{"compound": "wurtzite AlN", "space_group": "P63mc", "system": "Tc on Al's site, charge +1, spin 1/2, about Cs symmetry, nucleus: N with 3 Al at 1.90 to 1.92 Å and 1 Tc at 1.96 Å, 1.96 Å from the atom with the most spin, mean of 2 alike", "method": "HSE06 hybrid DFT", "p-projected spin magnetization within the atom's PAW sphere [electrons]": 0.006}
{"compound": "monoclinic zirconia", "space_group": "#14", "system": "defect pair of nitrogen on the oxygen site and gallium on the zirconium site, charge -1, spin 1/2, on the O site with 3 Zr at a mean 2.09 Å, about C1 symmetry, nucleus: O with 3 Zr at 2.05 to 2.17 Å, 2.8 Å from the atom with the most spin", "method": "HSE06 hybrid DFT", "remark": "this charge is never the stable one", "p-projected spin magnetization within the atom's PAW sphere [electrons]": 0.027}
{"compound": "corundum (alumina)", "system": "nickel on the aluminum site, charge -2, spin 1/2, about C1 symmetry, nucleus: O with 3 Al at 1.77 to 1.87 Å and 1 Ni at 2.00 Å, 2.0 Å from the atom with the most spin", "method": "HSE06 hybrid DFT", "p-projected spin magnetization within the atom's PAW sphere [electrons]": 0.003}
{"compound": "ferroelectric orthorhombic hafnium oxide", "system": "defect pair of scandium on the hafnium site and nitrogen on the oxygen site, charge +3, spin 1/2, on the O site with 3 Hf at a mean 2.10 Å, about C1 symmetry, nucleus: O with 1 N at 1.35 Å, 1 Sc at 2.27 Å and 2 Hf at 2.30 to 2.43 Å, 1.35 Å from the atom with the most spin", "method": "HSE06 hybrid DFT", "remark": "the electron may be partly the host's own", "p-projected spin magnetization within the atom's PAW sphere [electrons]": 0.108}
{"compound": "HZO", "space_group": "#7", "system": "defect pair of yttrium on the zirconium site and nitrogen on the oxygen site, polar orthorhombic phase, Hf and Zr in alternate (001) planes, charge +3, spin 1/2, on the O site with 1 Hf and 2 Zr at a mean 2.11 Å, about C1 symmetry, nucleus: O with 1 N at 1.33 Å, 2 Hf at 2.24 to 2.25 Å and 1 Zr at 2.69 Å, 1.33 Å from the atom with the most spin", "method": "HSE06 hybrid DFT", "p-projected spin magnetization within the atom's PAW sphere [electrons]": 0.171}